Simulation summary

HSE06 gives tetragonal PdAu4Ag4 (100) [I4/mmm] (thickness t = 8.6 Å) (remark: doubtful: it includes the strain energy of another functional's geometry) a specific surface energy of 1.08 J/m^2.
LDA gives orthorhombic CdHg2Te3 (110) [F222] (thickness t = 4.5 Å) (remark: doubtful: it includes the strain energy of another functional's geometry) a specific surface energy of 0.36 J/m^2.
GGA-PBEsol predicts that the (110) surface of Bi2Si2O7 [C2/m] (16.7 Å film) has a specific surface energy of 0.65 J/m^2.
SevenNet-0 (machine-learned potential) gives hexagonal Sc3O (11-20) [P6322] (thickness t = 5.6 Å) a specific surface energy of 0.92 J/m^2.
HSE06 gives orthorhombic WV2IrO8 (100) [Imm2] (thickness t = 9.8 Å) (remark: doubtful: it includes the strain energy of another functional's geometry) a specific surface energy of 1.16 J/m^2.
PET-OMAD-S (machine-learned potential) gives the (110) surface of CaHf4Zn5 [P4/mmm] (7.0 Å film) a specific surface energy of 1.53 J/m^2.
MACE-MPA-0 (machine-learned potential) gives the (010) surface of Sr2InNbO6 [P21/c] (11.5 Å film) a specific surface energy of 1.02 J/m^2.
GGA-PBEsol predicts that tetragonal LaPdGeN (100) [P4/nmm] (thickness t = 3.9 Å) has a specific surface energy of 1.02 J/m^2.
mBEEF gives trigonal YScAu2Ga2 (11-20) [P-3m1] (thickness t = 8.8 Å) (remark: doubtful: it includes the strain energy of another functional's geometry) a specific surface energy of 1.54 J/m^2.
BEEF-vdW predicts that the (110) surface of V2Pt3Zn [P4/mmm] (7.7 Å film) (remark: doubtful: it includes the strain energy of another functional's geometry) has a specific surface energy of 2.19 J/m^2.
rev-vdW-DF2 predicts that the (10-10) surface of Ti2Ru3Ga [P-3m1] (11.1 Å film) (remark: doubtful: it includes the strain energy of another functional's geometry) has a specific surface energy of 2.77 J/m^2.
PET-OMAD-S (machine-learned potential) gives trigonal Ca3Mg4Y2 (10-11) [P-3m1] (thickness t = 12.9 Å) a specific surface energy of 0.72 J/m^2.
EAM (force field) gives tetragonal Co2PtNi (100) [I4/mmm] (thickness t = 3.6 Å) a specific surface energy of 2.48 J/m^2.
PET-OMat-S (machine-learned potential) gives rhombohedral Hf2ZrN2 (11-20) [R3m] (thickness t = 8.0 Å) a specific surface energy of 1.93 J/m^2.
GGA-PBEsol predicts that hexagonal LaAg3In2 (10-10) [P63/mmc] (thickness t = 8.3 Å) has a specific surface energy of 0.94 J/m^2.
AM05 gives tetragonal Nb3Ni2 (110) [I4/mmm] (thickness t = 4.5 Å) (remark: doubtful: it includes the strain energy of another functional's geometry) a specific surface energy of 2.40 J/m^2.
HISS predicts that tetragonal Nb4MoGe3 (101) [I4/mcm] (thickness t = 6.8 Å) (remark: doubtful: it includes the strain energy of another functional's geometry) has a specific surface energy of 2.20 J/m^2.
GGA-PBEsol predicts that Cu3Au-type MnPd3 (111) (thickness t = 8.9 Å) has a specific surface energy of 1.71 J/m^2.
PET-OMAD-S (machine-learned potential) predicts that orthorhombic BaCaCdPAs (100) [Cmc21] (thickness t = 4.4 Å) has a specific surface energy of 0.76 J/m^2.
HSE06 predicts that monoclinic ordered In0.8Ga0.2P0.2As0.8 (010) [Cm] (thickness t = 8.4 Å) has a specific surface energy of 0.55 J/m^2.
r²SCAN+SOC predicts that the (010) surface of Ca2AuGa [Amm2] (6.1 Å film) has a specific surface energy of 0.80 J/m^2.
LDA predicts that the (110) surface of ScNi [Pm-3m] (13.3 Å film) has a specific surface energy of 1.54 J/m^2.
PET-OMat-S (machine-learned potential) predicts that the (001) surface of BaPdIn [P213] (10.7 Å film) has a specific surface energy of 0.52 J/m^2.
r²SCAN predicts that hexagonal Ti4InC2P (11-20) [P-6m2] (thickness t = 6.2 Å) has a specific surface energy of 2.27 J/m^2.